Q: What does RPBE-D3//r2SCAN+rVV10 give for acetic acid adsorbed on amorphous HfO2 with 6.7 F per nm² (non-dissociative adsorption, θ = 0.84 nm⁻²) (remark: not checked against measurements; one small patch, and a learned potential made the glass; the surface is metastable, as it has a lower form; at best metastable, as a reacted form is lower in r2SCAN+rVV10; a bond of the surface opens)?
A: The adsorption energy (negative if bound) is -1.26 eV.